Crystal; Space group; Case; Theory; Remark; Result
rhombohedral ordered PbS0.2Se0.4Te0.4; #160; +2.4% equibiaxial strain in (0001), other strain components zero; PBEsol; -; "orientationally averaged effective hole mass (harmonic average) 0.128 mₑ; strain energy per atom 11.37 meV atom⁻¹; mean in-plane stress σ_∥ (positive = tensile) 2.461 GPa"
monoclinic Be3Zn3S4Se2; #8; -; PBEsol; -; orientationally averaged effective hole mass (harmonic average) 0.404 mₑ
alpha-quartz SiO2; P3221; +2.4% biaxial strain in the (0001) plane; r2SCAN; doubtful; orientationally averaged effective hole mass (harmonic average) 3.324 mₑ
trigonal ordered ZnS0.5Se0.5; #156; -; MS2; -; orientationally averaged effective hole mass (harmonic average) 0.417 mₑ
Sr2ZrTiO6; Pmm2; at 6 GPa; PBEsol; doubtful; orientationally averaged effective hole mass (harmonic average) 1.351 mₑ
orthorhombic GeTiO4; #65; lattice parameters set to GeSiO4 values; r2SCAN; -; orientationally averaged effective hole mass (harmonic average) 1.378 mₑ
rhombohedral ordered Mg0.5Zn0.5O; #166; strained +1.2% in shear between [11-20] and [1-100]; PBE; -; "orientationally averaged effective hole mass (harmonic average) 1.244 mₑ; strain energy per atom 0.415 meV atom⁻¹; shear component of the stress tensor 1.128 GPa"
rhombohedral ordered Mg0.4Cd0.6Te; #160; -; PBEsol; -; orientationally averaged effective hole mass (harmonic average) 0.248 mₑ
cubic BaZrO3; Pm-3m; -0.8% uniaxial strain along [110]; PBEsol; doubtful; orientationally averaged effective hole mass (harmonic average) 1.166 mₑ
tetragonal ordered Ca0.5Sr0.5ZrO3; #123; -; revTPSS; doubtful; orientationally averaged effective hole mass (harmonic average) 1.242 mₑ
tetragonal LaLuAl2O6; #121; at 6 GPa; r2SCAN+D3(BJ); -; orientationally averaged effective hole mass (harmonic average) 1.106 mₑ
B5AlN6; P31m; -; vdW-DF-cx; -; orientationally averaged effective hole mass (harmonic average) 0.748 mₑ